Calculated properties

W2Ni2AgAu (Imma) by MACE-MPA-0 (machine-learned potential) => shear modulus (Hill average) 39.79 GPa, Young's modulus (Hill average) 111.0 GPa, Poisson's ratio (Hill average) 0.396, longitudinal speed of sound in a polycrystal 3.976 km/s, transverse speed of sound in a polycrystal 1.653 km/s, elastic Debye temperature 225.7 K
silver manganese vanadium telluride (Ag3Mn3VTe8) (R-3m, rhombohedral) by PET-OMat-S (machine-learned potential) => shear modulus (Hill average) 12.80 GPa, Young's modulus (Hill average) 35.12 GPa, elastic constant C11 66.66 GPa, elastic constant C12 28.93 GPa, elastic constant C13 39.45 GPa, elastic constant C33 61.69 GPa
TiFeNiGa intermetallic (F-43m, cubic) by PET-OMat-S (machine-learned potential) (remark: not the ground state) => shear modulus (Hill average) 46.33 GPa, Young's modulus (Hill average) 127.3 GPa, elastic constant C11 183.8 GPa, elastic constant C12 159.8 GPa, elastic constant C44 103.9 GPa, Poisson's ratio (Hill average) 0.374
Au2AlGaSSe3 (P1, triclinic), using the Ag2AlGaSSe3 cell parameters by PET-MAD-S 1.6 (machine-learned potential) => shear modulus (Hill average) 12.74 GPa, Young's modulus (Hill average) 34.00 GPa, Poisson's ratio (Hill average) 0.335, longitudinal speed of sound in a polycrystal 2.780 km/s, transverse speed of sound in a polycrystal 1.385 km/s, elastic Debye temperature 161.0 K
Pt3Pd7 intermetallic (Amm2, orthorhombic) by EAM (force field) => shear modulus (Hill average) 60.17 GPa, Young's modulus (Hill average) 165.6 GPa, Poisson's ratio (Hill average) 0.376, longitudinal speed of sound in a polycrystal 4.487 km/s, transverse speed of sound in a polycrystal 2.000 km/s, elastic Debye temperature 274.4 K
Fe4PtPdNi2 intermetallic (Cmmm, orthorhombic) by EAM (force field) => shear modulus (Hill average) 36.45 GPa, Young's modulus (Hill average) 100.8 GPa, Poisson's ratio (Hill average) 0.383, longitudinal speed of sound in a polycrystal 4.179 km/s, transverse speed of sound in a polycrystal 1.819 km/s, elastic Debye temperature 266.4 K
Ta2Ru5 intermetallic (R-3m, rhombohedral) by PET-OMAD-S (machine-learned potential) => shear modulus (Hill average) 64.54 GPa, Young's modulus (Hill average) 179.4 GPa, elastic constant C11 432.8 GPa, elastic constant C12 194.6 GPa, elastic constant C13 176.3 GPa, elastic constant C33 494.6 GPa
samarium aluminum hydride (SmAlH6) (R-3m, rhombohedral) by PET-OMat-S (machine-learned potential) => shear modulus (Hill average) 49.13 GPa, Young's modulus (Hill average) 120.2 GPa, elastic constant C11 140.2 GPa, elastic constant C12 28.56 GPa, elastic constant C13 23.93 GPa, elastic constant C33 231.2 GPa
Mn6RuPd intermetallic (Pm-3, cubic) by MACE-MPA-0 (machine-learned potential) (remark: not the ground state) => shear modulus (Hill average) 38.17 GPa, Young's modulus (Hill average) 101.3 GPa, elastic constant C11 225.2 GPa, elastic constant C12 34.29 GPa, elastic constant C44 18.37 GPa, Poisson's ratio (Hill average) 0.328
Fe3Pt2PdNi2 intermetallic (Pmmm, orthorhombic) by SevenNet-0 (machine-learned potential) (remark: doubtful: it relaxed to a cell whose proportions differ from the given one's by over 8%) => shear modulus (Hill average) 41.06 GPa, Young's modulus (Hill average) 110.1 GPa, Poisson's ratio (Hill average) 0.341, longitudinal speed of sound in a polycrystal 3.609 km/s, transverse speed of sound in a polycrystal 1.774 km/s, elastic Debye temperature 256.0 K
TlGaSSe (P3m1, trigonal) by rev-vdW-DF2 => shear modulus (Hill average) 15.95 GPa, Young's modulus (Hill average) 40.01 GPa, elastic constant C11 69.65 GPa, elastic constant C12 17.70 GPa, elastic constant C13 15.75 GPa, elastic constant C33 28.86 GPa
nickel rhenium sulfide (NiReS4) (Cmmm, orthorhombic) by PET-OMat-S (machine-learned potential) => shear modulus (Hill average) 22.83 GPa, Young's modulus (Hill average) 64.00 GPa, Poisson's ratio (Hill average) 0.402, longitudinal speed of sound in a polycrystal 4.832 km/s, transverse speed of sound in a polycrystal 1.958 km/s, elastic Debye temperature 255.0 K